DFT results

formula, symmetry, system, theory, unit-cell parameter a [Å], b-axis length [Å], lattice parameter c [Å], calculated density [g/cm3], average nearest-neighbor distance [Å], minimum distance from Ag to its nearest neighbors [Å]
Ag3Cu5, P2/m, -1.5% (001) biaxial strain, r2SCAN, 5.349, 2.691, 7.628, 9.702, 2.622, 2.622